With HSE, we obtain for Sr2BiVO6 (Cmc21) a calculated minimum direct band gap of 4.19 eV. Calculations on Ga₂InN₃ (#36) with r²SCAN yield a largest principal value of the r2SCAN BTE lattice thermal conductivity tensor at 300 K of 68.89 W/(m·K). In the lab, GeP2Zn (I-42d) shows a formation enthalpy of -96.7 kJ/mol. With r²SCAN, we obtain for chalcopyrite GeP₂Zn a formation energy of -0.29 eV atom⁻¹. Calculations on CrGa₂ (#15) with r²SCAN yield a volume of 15.2 Å³ per atom. With HSE, we obtain for otavite (CCdO₃) a calculated band-gap energy of 4.74 eV. With G0W0@r2SCAN, we obtain for AgZnInSe3 (Cm) an n-type Fermi surface complexity factor Nv*K* from G0W0 of 0.9, a G₀W₀ conduction-band effective mass in the light-mass direction of 0.10 m_0, a largest principal electron effective mass (G₀W₀) of 0.12 m_0, an assured electron complexity factor (G0W0) of 0.9 and an assured electron DOS mass mde from one-shot GW of 0.10 m_0. With r2SCAN+rVV10, we obtain for CsGeS₅Ta (#2) a shear modulus of elasticity of 14 GPa and an E of 34 GPa. Calculations on HfTe4 (P4/mcc) with r2SCAN, quasi-harmonic to first order yield a r²SCAN linear thermal expansion coefficient αc at 300 K of 12.6 ppm/°C. Calculations on LiSSb (#129) with HSEsol yield a formation energy of -0.78 eV atom⁻¹. With r2SCAN+rVV10, we obtain for AgRb₂TaTe₄ (#70) a formation energy of -0.73 eV atom⁻¹. Calculations on CoNi₄O₈ (#12) with r2SCAN+U yield a shear modulus of elasticity of 72 GPa and an E of 184 GPa. Calculations on SeTa₃ (#129) with r²SCAN yield a hyperbolic bandwidth of 0.00 eV, a CIELAB chroma C*ab of 9, a lightness in CIE L*a*b* colour space of 74, a red–green coordinate a* of 2, a b* value of 8 and a plasma energy (minimum over polarisation directions) of 1.86 eV. Calculations on OSn₃Zr₅ (#193) (treated as non-magnetic) with r²SCAN yield a K0 of 130 GPa. In the lab, BrCu (F-43m) shows an electronic permittivity of 4.08 (square of refractive index). With r²SCAN, we obtain for gamma-BrCu a high-frequency dielectric constant ε∞ (r2SCAN) of 5.11. Calculations on the (001) AlBa₃P₃ surface (#64) with r2SCAN+rVV10 yield a surface energy per unit area of 0.48 J m-2. With HSE, we obtain for chalcopyrite MgSnAs2 (I-42d) (temperature: 300) a lattice thermal conductivity along the c axis at 300 K (BTE, HSE06) of 14.54 W/(m·K). With r²SCAN, we obtain for Rh₇Ru₃ (#12) a density of 12.45 g/cm3, an energy relative to the most stable decomposition products of 34 meV/atom, a cohesion energy of 5.67 eV atom⁻¹ and an electronic density of states at the Fermi level N(EF) of 1.07 per eV per atom. With HSE, we obtain for Li₅NbO₅ (#12) a formation energy of -2.35 eV atom⁻¹. With r2SCANh, of the electrons alone, at long wavelengths, we obtain for GeSeS (I212121) a birefringence of 0.045 and a real part of the refractive index of 2.365. With r²SCAN, we obtain for the (100) filled beta-Mn-type Mo₃NPd₂ surface a work function of 4.32 eV. With r²SCAN, we obtain for FeSi-type OsSi (P213) an inverse absorption coefficient α⁻¹ at 30.4 nm from time-dependent density functional theory of 24.2 nm, an inverse absorption coefficient α⁻¹ at 58.4 nm from time-dependent density functional theory of 6.8 nm, a TD-DFT reflectivity R at λ = 30.4 nm of 1.23 % and a TD-DFT reflectivity R at λ = 58.4 nm of 39.9 %. As measured, CdMg3 (P63/mmc) has a formation enthalpy of -22.6 kJ/mol for CdMg3 (298 K). With r²SCAN, we obtain for D019 CdMg₃ a formation energy of -0.08 eV atom⁻¹. Calculations on Li₂MnO₄Sn (#7) with r²SCAN yield a shear modulus of elasticity of 30 GPa and an E of 78 GPa. Calculations on ZrHg (P4/mmm) with r²SCAN yield a density of 11.35 g/cm3, an energy relative to the most stable decomposition products of -50 meV/atom and an electronic density of states at the Fermi level N(EF) of 0.55 per eV per atom. With r²SCAN, we obtain for Ga₄Ni₃Rh (#146) a formation energy of -0.44 eV atom⁻¹. Calculations on ZnIn2GeN4 (Pmn21) (temperature: 300) with r²SCAN yield a c-axis lattice thermal conductivity at 300 K from the Boltzmann transport equation with r2SCAN of 36.38 W/(m·K). Calculations on the (100) ScTe₅ surface (#2) with r²SCAN yield a VBM depth below vacuum of 4.88 eV. Calculations on CdCo₂O₄ spinel with r2SCAN+U yield a formation energy of -1.25 eV atom⁻¹. With r²SCAN, we obtain for Er₃Ga₄Ni₂ (#174) a clean-limit London penetration depth (r2SCAN, with any spin-orbit correction) of 63 nm, a ξ0 (clean limit, r2SCAN + any SOC correction) of 2192 nm, a λ⟨ω²⟩ (r2SCAN, with any SOC correction) of 85 meV² and a logarithmic average phonon frequency ω_log of 11.4 meV. With GGA-PBEsol, we obtain for N₄Sc₃Ti (#65) a density of 4.69 g/cm3, an energy relative to the most stable decomposition products of 2 meV/atom and an electronic density of states at the Fermi level N(EF) of 0.17 per eV per atom. With Boltzmann equation in the hybrid HSE06, we obtain for Li4SrP2 (R-3m) a wave-like tunneling fraction of κL at 300 K from the Boltzmann transport equation with HSE06 of 5.79 %, a κL anisotropy (max/min) at 300 K from the HSE06 phonon BTE of 1.47, a smallest principal value of the HSE06 BTE lattice thermal conductivity tensor at 300 K of 2.96 W/(m·K), a mean frequency-normalised phonon linewidth at 300 K from HSE06 Boltzmann transport of 2.24 % and a HSE06 lattice thermal conductivity κ_lat at 300 K, averaged over x, y and z of 3.88 W/(m·K). Calculations on Al₅CuW₂ (#115) (element: W) with r2SCAN, harmonic yield a one-dimensional root-mean-square displacement of tungsten at 298 K from r2SCAN of 0.05 Å.